| compound | symmetry | case | method | calculated band gap [eV] |
|---|---|---|---|---|
| Na₆TePo₂ | Immm, #71 | - | HSE06 | 2.20 |
| Mo₃WO₁₂ | P1, #1 | +3% biaxial strain in the (001) plane | HSE06 | 2.83 |
| Sn7Si | I-42m | - | SCAN+rVV10 | 0.00 |
| TiNbAl | P6₃/mmc, #194 | +2.4% shear strain between [11-20] and [1-100] | r²SCAN+SOC | 0.00 |